DFT results

amorphous HfO₂ with a surface OH density of 6.7 nm⁻², Cl atom (in AlCl2; bonded to Al) of the adsorbed product of the step O-H* + AlCl3 → O-AlCl2* + HCl, coverage 0.84 per nm² by HSE06 ΔSCF on r2SCAN+rVV10 geometries (remark: its lab check passed, but had no case like this; one small patch, and a learned potential made the glass; the product may have lower forms) → Cl 2p3/2 core-level binding energy (CLBE, from the surface's pre-adsorption vacuum level, aligned to one measured peak) 203.50 eV